MgCu5Ga2 (P4/mmm) by r²SCAN => reflectance at 450 nm 53 %, reflectance at 550 nm 40 %, reflectance at 633 nm 46 %, reflectance at 650 nm 60 %
MgAg4Zn4 (I4/mmm) by r²SCAN => reflectance at 450 nm 71 %, reflectance at 550 nm 77 %, reflectance at 633 nm 82 %, reflectance at 650 nm 83 %
Au4InAl (C2/m) by r²SCAN => reflectance at 450 nm 62 %, reflectance at 550 nm 65 %, reflectance at 633 nm 72 %, reflectance at 650 nm 74 %
YAu2Sn (Fm-3m) by r²SCAN => reflectance at 450 nm 57 %, reflectance at 550 nm 68 %, reflectance at 633 nm 75 %, reflectance at 650 nm 77 %
Sr2AgAu4Si3 (P-4m2) by r²SCAN => reflectance at 450 nm 59 %, reflectance at 550 nm 57 %, reflectance at 633 nm 57 %, reflectance at 650 nm 56 %
V4Mn5Si (P4/mmm) by r²SCAN => reflectance at 450 nm 48 %, reflectance at 550 nm 48 %, reflectance at 633 nm 51 %, reflectance at 650 nm 51 %
Sc6IrGe2 (P-62m) by r²SCAN => reflectance at 450 nm 42 %, reflectance at 550 nm 42 %, reflectance at 633 nm 41 %, reflectance at 650 nm 42 %
Pt3GeBi5 (P31m) by r2SCAN+rVV10 => reflectance at 450 nm 63 %, reflectance at 550 nm 64 %, reflectance at 633 nm 60 %, reflectance at 650 nm 60 %
LaTa2Ir2 (I4/mmm) by r²SCAN => reflectance at 450 nm 47 %, reflectance at 550 nm 50 %, reflectance at 633 nm 50 %, reflectance at 650 nm 50 %
CaMg2Ag2 (I4/mmm) by r²SCAN => reflectance at 450 nm 73 %, reflectance at 550 nm 85 %, reflectance at 633 nm 87 %, reflectance at 650 nm 87 %
La2NiRh3Sb4 (P-4m2) by r²SCAN => reflectance at 450 nm 38 %, reflectance at 550 nm 42 %, reflectance at 633 nm 43 %, reflectance at 650 nm 43 %
Ag5AuIn2 (Pbam) by r²SCAN => reflectance at 450 nm 73 %, reflectance at 550 nm 80 %, reflectance at 633 nm 84 %, reflectance at 650 nm 85 %